Calculated properties

[r²SCAN] melt-quenched amorphous InGaZnO4 (quench rate 270 K/ps), Zn atom (bonded to 4 O; 3.81 Å from the defect) at interstitial H (charge -1; as H on metal; nearest metals Ga at 1.6 Å, Ga at 2.0 Å, In at 2.6 Å, Zn at 3.5 Å and Zn at 3.5 Å) (remark: such values missed their lab check; a learned potential made the glass; usually not the lowest form at this charge): quadrupole coupling C_Q of ⁶⁷Zn = -23.1 MHz, field-gradient asymmetry η = 0.60
[HISS] alpha-quartz SiO2 in No. 154, Nb substituting for Si, net spin moment: 1 μB for charge 0, 2 μB for charge -1 (remark: this method missed its lab check): transition level above valence band (0/-1) = 7.33 eV, transition level below conduction band (0/-1) = 1.64 eV